Calculated properties

1. excess boron atom in a-Ti₃₅Al₁₅N₅₀, mean over configurations, highest saddle point along the easiest infinite (percolating) pathway: r²SCAN (remark: a learned potential made the glass) distance from B to the nearest host atom 1.39 angstrom, number of nearest neighbours of B 4.7
2. excess boron atom in a-Ti₄₂Si₈N₅₀, mean over configurations, highest saddle point along the easiest infinite (percolating) pathway: r²SCAN (remark: a learned potential made the glass) distance from B to the nearest host atom 1.46 angstrom, number of nearest neighbours of B 6.3